With N12-SX, we obtain for the (001) facet of IrSb2 (iridium antimonide) (space group P21/c, no. 14) (9.1 Å thick layer) (remark: doubtful) a work function of 4.45 eV. Calculations on Sb substituting for Te (site 2 of 2) in Ag2Ga2SeTe3 (space group C2) (1 in 12) with hybrid DFT (HSE06) yield a computed widest gap near the Fermi level of 0.550 eV, a computed gap between filled and empty levels of 0.349 eV, a net spin moment of the cell of 1 μB and a largest spin moment on one atom of 0.264 μB. With DFT-PBEsol, we obtain for a Co substitutional on Li (6-fold site) in Li4NCl (space group C2/m, no. 12) (1 in every 16, with -1.5% equibiaxial strain parallel to (10-10) in the ordered crystal's frame) a lattice constant a of 6.226 Å, a lattice constant b of 3.558 Å, a lattice constant c of 6.769 Å, a mean distance from the doped site to its 6 nearest neighbours of 2.113 Å and a change in volume per atom of -1.196 %. Calculations on ZrPdAg intermetallic (space group P4/nmm, no. 129) with v2-sregTM yield a density of states within about 0.4 eV of the Fermi level of 0.633 states/eV per atom. Calculations on the (11-20) surface of Na2SrO2 (space group P-3m1) (5.6 Å film) with DFT (r2SCAN) yield a computed band gap of 1.91 eV. With HSEsol, we obtain for Cd substituting for In (14-fold site) in SrSc2In3 (space group P4/mmm) (1 in 12) a density of states within about 0.4 eV of the Fermi level of 0.487 states/eV per atom. With PBEsol+D3, we obtain for Ge substituting for Ga (site 1 of 8) in Ga8TeSe5S2 (space group Pm) (1 in 32) (remark: doubtful: it includes the strain energy of another functional's geometry) a substitution energy of 1.56 eV. With DFT (r2SCAN), we obtain for kesterite CuAgZnSnS4 a density of 4.712 g/cm³, a mean distance to the nearest neighbour of 2.349 Å, a lattice constant a of 5.504 Å, a lattice constant c of 11.26 Å, a mean distance from Cu to its 4 nearest neighbours of 2.294 Å and a mean distance from Ag to its 4 nearest neighbours of 2.523 Å.